Simulation summary

GaIn2As2Sb (space group P3m1); PET-OMat-S (machine-learned potential); volume 30 Å³ per atom
ordered Cd0.5Hg0.5Te (space group P3m1), (11-20) facet, 6.8 Å film; optB88-vdW (remark: doubtful: it includes the strain energy of another functional's geometry); surface energy 0.2 J/m²
rock salt zirconium nitride, C-on-N substitution (CN), 1 in 16; DFT-PBE; density of states within about 0.4 eV of the Fermi level 0.307 states/eV per atom
ordered Mg0.5Cd0.5Cl2 (space group C2/m), sheet, 2 layers; DFT-r2SCAN; electron affinity 3.5 eV